Calculated properties

Al(Me-amd)I adsorbed on Al/Sc-terminated Al3Sc(111), Me-amd: N,N'-dimethylacetamidinate by rev-vdW-DF2 (remark: this method missed its lab check) -> formation energy (against Al(s), CH4(g), NH3(g), HI(g) and H2(g)) 0.88 eV
β-Ga2O3(100) slab in vacuum (6 cation layers, bulk space group C2/m), Miller indices referred to a 12.2 × 3.0 × 5.8 Å cell, 2×1 surface cell, 1 H2O adsorbed per 35 Å² cell on each surface by r2SCAN+rVV10 (remark: not checked against measurements) -> mean bond length in cation layer 1 (counted from the surface, mean of both faces) 1.932 Å, mean bond length in cation layer 2 (counted from the surface, mean of both faces) 1.929 Å, mean bond length in cation layer 3 (counted from the surface, mean of both faces) 1.931 Å
zinc-blende InP (space group F-43m), interstitial P, charge 0, spin 1/2, about Cs symmetry, nucleus: P with 1 P at 2.13 Å and 3 In at 2.52 to 2.62 Å, 2.13 Å from the atom with the most spin by DFT-HSE06 (remark: the isotropic part lacks core polarization) -> principal ³¹P hyperfine value (smallest in size) -57.3 MHz, principal ³¹P hyperfine value (middle in size) -69.2 MHz, principal ³¹P hyperfine value (largest in size) 152 MHz
a-SiBCN (8 at.% H, Si28B24N54C8H10 supercell), reaction Si-N + H2 → Si-H + H-N of one molecule with one Si-N bond, at one 1.9 Å bond picked for a low product, with the attacked Si bonded to 3 N and 1 C, and the leaving N to 1 B and 2 Si at angles of 103° and 154° to the bond by rev-vdW-DF2 on r2SCAN+rVV10 geometries (remark: the same calculation in r2SCAN+rVV10 missed its lab check on reaction energies; the glass is a bond-switching model; other bonds change too; this glass's gap and easiest reactions may be those of defects) -> reaction energy (from the free gas and the empty glass, negative if favourable) -1.52 eV
otherwise H-covered Ge(110), band of the bend of GeH bonded to three Ge (2 modes per cell) at the reacting site before the step SiH2Cl2(g) → SiHCl2* + H* (at two bonded surface atoms (bare Ge and bare Ge)), 1.4 nm² cell by DFT-PBEsol (remark: not checked against measurements) -> infrared intensity (per cell, field normal to the surface) 1.2 km/mol
4H-SiC, Zn_{Si}, 4H polytype, charge -2, on the Si site with 4 C at 1.89 to 1.90 Å, atom: Si with 4 C at 1.82 to 1.91 Å, 3.1 Å from the defect by r2SCAN ΔSCF (remark: such values missed their lab check; the frozen core may make Si's shifts 10 to 20% too large) -> core-level Si 2p binding-energy shift (relative to the same site in the perfect crystal) -0.99 eV, core-level Si 2p binding-energy shift (relative to the mean over Si's sites in the perfect crystal) -0.97 eV, initial-state part of the Si 2p shift (relative to the same site in the perfect crystal) -0.99 eV, final-state (screening) part of the Si 2p shift (relative to the same site in the perfect crystal) 0.00 eV
gaseous BaI, name: barium monoiodide by ωB97M-V//ωB97X-D3(BJ) (remark: not checked against measurements; the neutral has a lower form) -> vertical ionization energy 4.86 eV, adiabatic electron affinity 1.14 eV
glassy InGaZnO4, O atom (bonded to 1 In and 2 Ga; 3.96 Å from the defect) at interstitial H (charge -1; as H on metal; nearest metals Zn at 1.6 Å, In at 2.1 Å, Zn at 2.8 Å, In at 3.0 Å and Ga at 3.3 Å) by DFT-r2SCAN (remark: such values missed their lab check; a learned potential made the glass; usually not the lowest form at this charge) -> quadrupole coupling C_Q of ¹⁷O -3.77 MHz, field-gradient asymmetry η 0.89
TiAl3 (space group I4/mmm), dissolved Ru, rich limits set by the pure elements or spontaneous vacancies, ignoring other compounds by optB86b-vdW on r2SCAN geometries (remark: the same calculation in r2SCAN missed its lab check; this route is in doubt) -> equilibrium activation energy of diffusion by Al vacancies, from its most stable site (Ti-rich) 2.55 eV, equilibrium activation energy of diffusion by Al vacancies, from its most stable site (Al-rich) 4.97 eV
gaseous BMe2Et, name: ethyldimethylborane by ωB97M-V//ωB97X-D3(BJ) -> vertical ionization energy 10.36 eV, adiabatic ionization energy 9.30 eV
reaction AlH(acac)* → Al(acac)* + H* on Al/Ni-terminated NiAl(110), acac: acetylacetonate by optB88-vdW//rev-vdW-DF2 (remark: the same calculation in rev-vdW-DF2 missed its lab check) -> activation barrier from the adsorbed reactant 0.16 eV
free pair of neutral chlorine and arsenic atoms, lowest unrestricted SCF solution located by scalar-relativistic r2SCAN -> net number of unpaired spins (0.2 Å apart) 4, net number of unpaired spins (0.25 Å apart) 2, net number of unpaired spins (0.3 Å apart) 2, net number of unpaired spins (0.35 Å apart) 0.00, net number of unpaired spins (0.4 Å apart) 2, net number of unpaired spins (0.45 Å apart) 4